First-principles data

m-hafnia, As_O, O site in a shell of 3 Hf, mean radius 2.08 Å, charge states +1 and 0 with net moments of 0 μB and 1 μB respectively by HSE06 (remark: it has rearranged away from the named sites; one charge is never the lowest (negative U); the host also self-traps holes; such values missed their lab check) => photoluminescence linewidth at 0 K for recombination of a valence-band hole with the defect in charge state 0 0.46 eV
gas-phase reaction Ge(vinyl)4 → GeH(vinyl)3 + C2H2 by ωB97M(2)//PBE0-D3(BJ) (remark: not checked against measurements; a lower saddle may have been missed) => one-step activation enthalpy at 298 K 370.0 kJ/mol
interstitial H near the interface of Si3N4 on Si(001), 7.2 Å into the Si from interface 1, bonded to 2 Si at charge +1, bonded to 1 Si at charge -1 by HSE06 (remark: one site in one model; a metastable level; this method missed its lab check) => +1/0 trap level above the silicon valence band edge 0.94 eV, depth of the (+1/0) transition level below the Si conduction band edge 0.19 eV, (+1/0) charge transition level above the a-Si3N4 VBM 2.50 eV, trap depth below the conduction band of amorphous Si3N4, +1/0 transition 1.95 eV, 0/-1 trap level above the silicon valence band edge 0.67 eV, depth of the (0/-1) transition level below the Si conduction band edge 0.46 eV
hafnium orthosilicate (HfSiO4) (space group No. 141), Al_Si, charge +1, spin 1, about C2 symmetry, nucleus: O with 1 Al at 1.79 Å and 2 Hf at 2.19 to 2.36 Å, with the most spin, mean of 2 alike by HSE06 (remark: a lower, rearranged state exists) => ¹⁷O principal hyperfine coupling constant (smallest in magnitude) 36.9 MHz, ¹⁷O principal hyperfine coupling constant (middle by magnitude) 39.2 MHz, ¹⁷O principal hyperfine coupling constant (largest in magnitude) -147 MHz, core spin-polarisation contribution to A_iso(¹⁷O) 52.7 MHz